Calculated properties

Task: estimate the HSE06 result for Pb2Se3S (Pm, No. 6).
Answer: mean nearest-neighbour distance of Se 2.308 angstrom and mean nearest-neighbour distance of S 2.227 angstrom

Task: estimate the PET-OMat-S (machine-learned potential) result for ScGaAl2N4 (Pmm2, No. 25).
Answer: volume per atom 11.9 Å³ per atom

Q: What does HISS give for MoRhCu2 (P4/mmm, No. 123) (remark: doubtful: it relaxed to a cell whose proportions differ from the given one's by over 8%)?
A: The volume per atom is 13.5 Å³ per atom.

Task: estimate the r²SCAN result for Na2LiInBr2Cl4 (P1) (+0.8% uniaxial strain along [100]).
Answer: cell parameter a 6.768 angstrom, lattice parameter b 6.733 angstrom, c 7.673 angstrom, density ρ 2.926 g/cm³, average distance from each atom to its closest neighbor 2.597 angstrom and shortest Br–X distance (X in the first shell) 2.635 angstrom

Task: estimate the AM05 result for ZnInGaSe2STe (P1, No. 1) (remark: doubtful: it includes the strain energy of another functional's geometry).
Answer: alloy formation enthalpy from the P1 parent compounds ZnInGaSe3Te and ZnInGaS3Te 1.736 meV per atom

Q: What does r2SCAN+D4+SOC give for B3GaP4 (P3m1)?
A: The volume per atom is 13.4 Å³ per atom.

Task: estimate the PBEsol result for CaAgO2 (P4/mmm, No. 123).
Answer: calculated Eg 0.00 eV

Q: What does MACE-MPA-0 (machine-learned potential) give for Ag3SbO4 (R3c) (remark: doubtful)?
A: The arithmetic mean of the Voigt and Reuss shear moduli is 8.48 GPa, the aggregate Young's modulus Y (VRH) is 24.48 GPa, the second-order elastic constant C11 is 83.32 GPa, the second-order elastic constant C12 is 65.72 GPa, the second-order elastic constant C13 is 68.70 GPa and the second-order elastic constant C33 is 79.43 GPa.

Q: What does PBEsol+SOC give for Rh2FeAl (P4/mmm, No. 123)?
A: The D(E) averaged from about 0.2 eV below to about 0.2 eV above EF is 0.732 states/eV per atom, the largest local magnetic moment (spin contribution) is 3.084 μB and the magnitude of the largest atomic orbital magnetic moment is 0.087 μB.

Task: estimate the r²SCAN result for MgCdSn2As4 (I-4, No. 82).
Answer: volume per atom 28.0 Å³ per atom

Q: What does r²SCAN give for Rb2HfCl2I4 (C2/m, No. 12)?
A: The volume per atom is 38.6 Å³ per atom.

Q: What does SevenNet-l3i5 (machine-learned potential) give for Mg3Ir2Ag (P4/mmm)?
A: The volume per atom is 15.8 Å³ per atom.

Task: estimate the HSE06 result for Ge2ClF5 (I4mm).
Answer: electron band mass 0.53 m₀

Q: What does PBEsol give for BaAuZn2 (R-3m)?
A: The ΘD (elastic) is 165.2 K.

Q: What does N12 give for copper zinc tin sulphide (I-42m, No. 121)?
A: The lowest Γ-point phonon frequency excluding acoustic modes (imaginary reported as negative) is 79.08 1/cm.

Task: estimate the PBEsol result for TiPtRu2 (P4/mmm, No. 123) (using the TiPtNi2 cell parameters).
Answer: bulk resistivity × MFP, basal plane 5.141 10⁻¹⁶ Ω m² and c-axis resistivity scaling figure of merit (ρ0λ) 5.701 10⁻¹⁶ Ω m²

Q: What does r²SCAN give for C15b MgCu4Sn?
A: The calculated Eg is 0.00 eV.

Q: What does PET-OMAD-S (machine-learned potential) give for SbAsBi6 (R3m, No. 160) (remark: without LO-TO splitting)?
A: The maximum zone-center phonon frequency (no LO-TO splitting) is 136 1/cm.

Task: estimate the LDA result for Cu6SnWSe4S4 (Imm2, No. 44) (remark: doubtful: it includes the strain energy of another functional's geometry).
Answer: E_form -0.37 eV atom⁻¹

Q: What does PBEsol give for Ga5P2As2Sb (R3m)?
A: The B0 is 69 GPa.

Q: What does r²SCAN give for AuAsO2 (P21/m) (-1.6% biaxial strain in the (001) plane)?
A: The volume per atom is 15.5 Å³ per atom.

Q: What does RS-DDH give for MgCd3S2Se2 (Pm)?
A: The calculated Eg is 2.45 eV.

Task: estimate the r²SCAN result for HfTiAg (P4/nmm, No. 129) (remark: without LO-TO splitting).
Answer: maximum zone-center phonon frequency (no LO-TO splitting) 293 1/cm

Task: estimate the LDA result for Ba2GaAl (R3m, No. 160) ((0001) plane strained biaxially by +3%).
Answer: volume per atom 38.7 Å³ per atom

Task: estimate the vdW-DF3-opt1 result for Ba6ZrS8 (Fm-3m).
Answer: volume per atom 32.1 Å³ per atom

Task: estimate the PBEsol result for Sr2Cu3Al (Cm, No. 8).
Answer: longitudinal wave speed cL in a polycrystal 3.709 km/s, transverse acoustic velocity vT in polycrystalline form 1.863 km/s and ΘD (elastic) 225.8 K

Task: estimate the vdW-DF-cx result for CsMgZnBO3Br2 (R3, No. 146).
Answer: E_form -2.18 eV atom⁻¹

Q: What does LDA give for ZnPbPAs (R3m) (on the lattice of ZnSnPAs)?
A: The D(E) averaged from about 0.2 eV below to about 0.2 eV above EF is 0.072 states/eV per atom.

Q: What does LDA give for Cs2SeF2Cl4 (I4/mmm)?
A: The volume per atom is 24.1 Å³ per atom.

Task: estimate the MACE-MPA-0 (machine-learned potential) result for Ti2V3Cu (R-3m, No. 166).
Answer: volume per atom 14.6 Å³ per atom

Q: What does PET-OMat-S (machine-learned potential) give for Ba2Ca2InGa3Al4 (I4mm, No. 107)?
A: The volume per atom is 27.1 Å³ per atom.

Task: estimate the PBEsol result for WAlO4 (Cmmm) (-1.5% uniaxial strain along [001]) (remark: without LO-TO splitting).
Answer: maximum zone-center phonon frequency (no LO-TO splitting) 872 1/cm